| Crystal | Symmetry | Theory | Remark | E_form [eV atom⁻¹] | observed |
|---|---|---|---|---|---|
| hexagonal La-Cd-Al compound LaCd3Al2 | P6/mmm | r2SCAN+SOC | - | -0.19 | - |
| perovskite MgGeO3 | - | r2SCAN+rVV10 | - | -2.32 | MgGeO3 (phase not stated): formation enthalpy = -1208.3 kJ/mol (298 K) |
| tetragonal magnesium zirconium silicide (MgZr2Si) | P4/mmm | MS2 | - | -0.25 | - |
| orthorhombic ThSeF2 | Pmmn | vdW-DF-cx | doubtful: it includes the strain energy of another functional's geometry | -3.29 | - |
| ScLu2AlO6 | C2/m | revTPSS | doubtful: it includes the strain energy of another functional's geometry | -3.43 | - |
| orthorhombic W-Pt compound WPt | Pmma | MS-PBEl | - | -0.30 | - |
| Ag2ZnSiSTe3 | Cm | TM | - | -0.13 | - |
| rhombohedral tungsten titanium zirconium carbide (WTi2ZrC4) | R3m | r2SCAN | - | -0.77 | - |
| rhombohedral Mg2BiSbO6 | R-3 | TM | doubtful: it includes the strain energy of another functional's geometry | -2.04 | - |
| cubic Pd-Mg-In compound Pd4Mg3In5 | P-43m | PBEsol | - | -0.43 | - |
| AlBiSe | P21/m | r2SCAN+D3(BJ) | - | -0.50 | - |
| rhombohedral calcium indium tin oxide (CaIn2SnO6) | R3 | LDA | doubtful: it includes the strain energy of another functional's geometry | -2.29 | - |
| rhombohedral Li-La-Ag compound LiLaAg2 | R-3m | mBEEF | - | -0.32 | - |
| rhombohedral cadmium zinc aluminum oxide (CdZnAl4O8) | R3m | LDA | doubtful: it includes the strain energy of another functional's geometry | -2.82 | - |
| Al4N3P | Cm | PET-MAD-S 1.6 (machine-learned potential) | - | -1.12 | - |
| trigonal strontium cadmium copper arsenide (SrCdCu2As2) | P-3m1 | PBEsol | - | -0.41 | - |